a-HfO2 with a surface OH coverage of 6.7 per nm², reaction C3H4F3S* + H* → CF3C2H4SH at a full inhibitor layer of CF3C2H4SH (bound by CF3C2H4SH + OH* → C3H4SF3* + H2O; 3.3 per nm²), 1.19 nm² cell / r²SCAN+rVV10 (remark: this method missed its lab check on layers' densities and losses; one patch of a glass that a learned potential made) / ΔE_r (products adsorbed on the surface) 1.02 eV / ΔE_r (gaseous product desorbed) 2.40 eV / energy cost of desorbing the volatile by-product 1.38 eV
bare Cu(111) slab, reaction Hf(MeCp)2Me2 → Hf(MeCp)2Me* + Me* (Hf(MeCp)2Me2 = dimethylbis(methylcyclopentadienyl)hafnium) at a full inhibitor layer of butanethiol (bound by BuSH → C4H9S* + ½ H2; 6.1 per nm²), less one molecule per cell,, 1.48 nm² cell / r²SCAN+rVV10 (remark: not checked against measurements; a product has no bond to the surface, and might desorb; a surface atom is drawn up, over an unknown barrier; the inhibitors move aside, over an unknown barrier) / ΔE, separated reactants → adsorbed products 1.71 eV